TiIrSi (#62), r2SCAN structure, axes b < a < c by PBEsol + Boltzmann transport with a constant relaxation time (remark: the same calculation in r2SCAN missed its lab check on Hall coefficients for a constant mean free path; a component's sign depends on the scattering that is assumed) → ordinary RH (B ∥ a, B → 0, 295 K) -1.12 ×10⁻¹⁰ m³/C, ordinary RH at 295 K (H ∥ b, low-field limit, negative if electron-like) -0.573 ×10⁻¹⁰ m³/C, initial slope dρ_H/dB of the ordinary Hall resistivity at 295 K for B ∥ c (negative if electron-like) -0.915 ×10⁻¹⁰ m³/C, ordinary ⟨RH⟩ (295 K, B → 0, orientation average) -0.870 ×10⁻¹⁰ m³/C
the reaction HCOOH* → CHOH* + O* on Rh(111) precovered with 6.0 CO per nm², 1.01 nm² cell by harmonic transition-state theory on RPBE//rev-vdW-DF2 → log10(k1/s⁻¹), forward step, T = 200 °C -5.0, log10(k1/s⁻¹), forward step, T = 300 °C -2.1, log10(k1/s⁻¹), forward step, T = 400 °C -0.1, log10 of the site-normalized backward rate constant in s⁻¹ at unit coverages, 300 °C 7.8, log10 of the reactive sticking coefficient at 300 °C, neglecting site blocking by the layer -17.0
homogeneous gas reaction RhCl(PF3)2 + H → Rh(PF3)2 + HCl (abstraction by H) by ωB97M-V//ωB97X-D3(BJ) → transmission coefficient κ (Eckart tunneling, highest TS, 100 °C) 1, transmission coefficient κ (Eckart tunneling, highest TS, 200 °C) 1, transmission coefficient κ (Eckart tunneling, highest TS, 300 °C) 1, transmission coefficient κ (Eckart tunneling, highest TS, 400 °C) 1
gold (Au) (#225), freestanding [111]-oriented nanowire, 0.99 nm in diameter,, 31 atoms per repeat by r2SCAN meta-GGA → broken-bond fraction of the ideal bulk-truncated structure (bulk bonds ≤ 3.5 Å) 29 %, proportion of under-coordinated atoms in the unrelaxed, as-cut geometry 77 %
hydroxylated monoclinic ZrO2(-111), with 4.5 bridging OH per nm², H2O adsorbed on a full inhibitor layer of acetic acid (bound by AcOH + OH* → C2H3O2* + H2O; 4.5 per nm²), 1.33 nm² cell by r²SCAN+rVV10 (remark: this method missed its lab check on layers' densities and losses) → non-dissociative adsorption energy (negative if bound) -1.24 eV
a regular O atom near the interface of amorphous HfO2 on amorphous In3GaZn2O8, 6.6 Å into the amorphous In3GaZn2O8 from interface 2, total charge +1, reaction: O-H → H on another O, sought towards the channel's middle by HISS + transition-state theory with a kT/h prefactor (remark: one path at one site in one model; may include a change elsewhere in the stack; not checked against measurements) → log10(kf/s⁻¹) with zero-point energy correction at 125 °C -5.0, log10(kf/s⁻¹) with zero-point energy correction at 400 °C 2.6, log10 kr (s⁻¹, ZPE-corrected, T = 125 °C) -6.0, log10 kr (s⁻¹, ZPE-corrected, T = 400 °C) 2.0
dissociative electron attachment to gas-phase FeH2(CO) yielding FeH(CO)⁻ + H by B2GP-PLYP-D3(BJ)//ωB97X-D3(BJ) (remark: not checked against measurements; a ground state's spin is unsure) → 0 K thermochemical threshold energy 1.22 eV
perovskite-phase SrHfO3 with Ca occupying 6 of the Sr sites in 8 formula units, one quasi-random cell, stress-free, space group P21/m, pseudocubic axes a ≤ b ≤ c by r²SCAN+rVV10 (remark: this method missed its lab check) → frequency of the soft mode polarized along a 93 cm⁻¹, frequency of the soft mode polarized along b 107 cm⁻¹, soft-mode frequency (E ∥ c) 192 cm⁻¹, soft-mode share of the a-axis lattice permittivity 0.16, Δε_soft/ε_ion along b 0.12, c-axis soft-mode contribution normalized to the c-axis ionic dielectric constant 0.19